Calculated properties

Task: estimate the LDA on r2SCAN+rVV10 geometries result for free-standing TiO2 in the rutile structure (P42/mnm, (100) slab, thickness = 6 cation layers) (pristine surfaces, ε_biaxial = +2%) (remark: not checked against measurements; these methods wrongly put other TiO2 phases below rutile).
Answer: energy relative to the bulk rutile (P42/mnm) phase without strain 347.0 meV per cation and energy of the equally strained crystal that it was cut from relative to the bulk rutile (P42/mnm) phase without strain 51.0 meV per cation